Computed values

compound & space group & case & method & result \\
\hline
Ta2AuAl & P4mm & (110) surface, 8.0 Å film & r2SCAN & average distance from each atom to its closest neighbor 2.731 Å; slab thickness d between the centres of the outermost atoms 6.281 Å; minimum distance between any two atoms 2.676 Å \\
Rh3In & Pmmn & (001) surface, 9.5 Å film & r2SCAN & average distance from each atom to its closest neighbor 2.663 Å; slab thickness d between the centres of the outermost atoms 8.134 Å; minimum distance between any two atoms 2.554 Å \\
Zr$_{2}$Ge & - & (100)-cut slab, approximately 10 Å thick, with Hf on the outermost Zr sites & PBEsol & average distance from each atom to its closest neighbor 2.784 Å; thickness d from the bottommost to the topmost atom 8.191 Å; nearest-neighbour distance from a substitution site to the rest of the slab 2.863 Å \\
Ag2Te2Se & C2/m & (100) surface, 10.4 Å film & PBEsol & average distance from each atom to its closest neighbor 2.626 Å; slab thickness d between the centres of the outermost atoms 8.064 Å; minimum distance between any two atoms 2.530 Å \\
LuPd$_{2}$Si (100) & Pnma & 7.1 Å thick film & r2SCAN & average distance from each atom to its closest neighbor 2.530 Å; slab thickness d between the centres of the outermost atoms 5.810 Å; minimum distance between any two atoms 2.392 Å \\
Ga$_{5}$PAs$_{3}$Sb (11$\bar{2}$0) & R3m & 6.1 Å thick film & r2SCAN & average distance from each atom to its closest neighbor 2.432 Å; slab thickness d between the centres of the outermost atoms 4.947 Å; minimum distance between any two atoms 2.318 Å \\
FeCo$_{2}$Ni$_{2}$ (10$\bar{1}$1) & R$\bar{3}$m & 4.2 Å thick film & PBEsol & average distance from each atom to its closest neighbor 2.373 Å; slab thickness d between the centres of the outermost atoms 3.443 Å; minimum distance between any two atoms 2.354 Å \\
NaSrAs (110) & F$\bar{4}$3m & 12.6 Å thick film & HSE06 & average distance from each atom to its closest neighbor 3.060 Å; slab thickness d between the centres of the outermost atoms 10.12 Å; minimum distance between any two atoms 3.033 Å \\
V$_{5}$Cr$_{4}$Ni (110) & P4/mmm & 4.1 Å thick film & r2SCAN & average distance from each atom to its closest neighbor 2.309 Å; slab thickness d between the centres of the outermost atoms 1.903 Å; minimum distance between any two atoms 2.287 Å \\
ordered Hf$_{0.8}$Zr$_{0.2}$Fe (101) & P4/mmm & 9.1 Å thick film & PBEsol & average distance from each atom to its closest neighbor 2.527 Å; slab thickness d between the centres of the outermost atoms 8.200 Å; minimum distance between any two atoms 2.400 Å \\
Hf2TiGa2 & P4/mbm & (100) surface, 3.5 Å film & r2SCAN & average distance from each atom to its closest neighbor 2.753 Å; slab thickness d between the centres of the outermost atoms 2.269 Å; minimum distance between any two atoms 2.717 Å \\
Ca$_{2}$Pt$_{2}$Cd (010) & Immm & 11.6 Å thick film & r2SCAN & average distance from each atom to its closest neighbor 2.761 Å; slab thickness d between the centres of the outermost atoms 10.90 Å; minimum distance between any two atoms 2.534 Å \\
La2Rh2In & P4/mbm & (100) surface, 7.6 Å film & r2SCAN & average distance from each atom to its closest neighbor 2.669 Å; slab thickness d between the centres of the outermost atoms 6.686 Å; minimum distance between any two atoms 2.595 Å \\
ScPS4 & P-1 & sheet, 1 layer & HSE06+D3 & average distance from each atom to its closest neighbor 2.112 Å; thickness d from the bottommost to the topmost atom 4.895 Å; lattice parameter along the a axis 6.193 Å; cell length b 6.462 Å \\
Pt$_{4}$Au & - & (101)-cut slab, thickness ≈ 10 Å, indexed as {531} in the underlying cubic cell, Cu substituted for the outermost Pt & PBEsol & average distance from each atom to its closest neighbor 2.597 Å; thickness d from the bottommost to the topmost atom 8.563 Å; nearest-neighbour distance from a substitution site to the rest of the slab 2.511 Å \\
ScHf$_{5}$C$_{6}$ (010) & C2/m & 14.7 Å thick film & r2SCAN & average distance from each atom to its closest neighbor 2.260 Å; slab thickness d between the centres of the outermost atoms 13.08 Å; minimum distance between any two atoms 2.160 Å \\